| Crystal | Space group | Functional | Result |
|---|---|---|---|
| rhombohedral KSiF6 | #166 | DFT (r2SCAN) | fluorine site moment 0.16 μ_B |
| Nb2Co3Ni3 | Pmmm | DFT (r2SCAN) | niobium site moment -0.15 μ_B |
| cubic Ca3Ni4Sn4 | #217 | DFT (r2SCAN) | calcium site moment 0.03 μ_B; nickel site moment 0.29 μ_B |
| MoFe5 | F-43m | DFT (r2SCAN) | molybdenum site moment -0.96 μ_B |
| tetragonal MnNi9Si2 | #123 | DFT (r2SCAN) | manganese site moment 3.57 μ_B |
| orthorhombic Fe3Co | #67 | DFT (r2SCAN) | cobalt site moment 2.07 μ_B |
| orthorhombic CsNp2S5 | #71 | r2SCAN+rVV10 | neptunium site moment 2.77 μ_B |
| monoclinic Na3Pa2NpSe6 | #12 | r2SCAN+rVV10 | protactinium site moment 1.32 μ_B; neptunium site moment 3.74 μ_B |